Q: What does PBE+D3(BJ) give for Bi2Sb2Se3Te2S (space group Cm)?
A: The mean Te–neighbor distance (3 nearest neighbors) is 3.059 angstrom and the mean S–neighbor distance (3 nearest neighbors) is 2.726 angstrom.

Q: What does PBE+D3(BJ) give for Bi2Sb2Se3Te3 (space group Pm)?
A: The mean Te–neighbor distance (3 nearest neighbors) is 3.047 angstrom.

Task: estimate the r²SCAN+D3(BJ) result for Ga4Te3S (space group Cm).
Answer: mean Te–neighbor distance (3 nearest neighbors) 2.644 angstrom

Q: What does PBE give for AuGaGeTe3Se (space group P1)?
A: The mean Te–neighbor distance (3 nearest neighbors) is 2.693 angstrom.